gas-phase reaction SiH2(CO) → SiH2 + CO
functional: a collision-limit estimate on CCSD(T)//PBE0-D3(BJ)
remark: not checked against measurements
log10 of an upper bound on the high-pressure rate constant in s⁻¹ (200 °C): 7.0
log10 of an upper bound on the high-pressure rate constant in s⁻¹ (300 °C): 8.7
log10 of an upper bound on the high-pressure rate constant in s⁻¹ (400 °C): 9.8